{"formula": "Ag2MnSnS4", "sg": "I-42m, tetragonal", "xc": "DFT-PBEsol", "net magnetization [μ_B/atom]": 0.6}